Simulation summary

LDA gives Na2CdSnTe4 (I-42m) (remark: doubtful: it includes the strain energy of another functional's geometry) a formation energy of -0.48 eV atom⁻¹.
SevenNet-l3i5+D3(BJ) (machine-learned potential) gives orthorhombic CaHfO3 a formation energy of -3.50 eV atom⁻¹. In experiments on CaHfO3 (Pnma), the formation enthalpy is -433 kcal/mol (298 K).
PET-OMat-S (machine-learned potential) gives CSi5 (C2/m) a formation energy of 0.27 eV atom⁻¹.
SCAN predicts that CsNa3 (P4/mmm) (remark: doubtful: it includes the strain energy of another functional's geometry) has a formation energy of 0.05 eV atom⁻¹.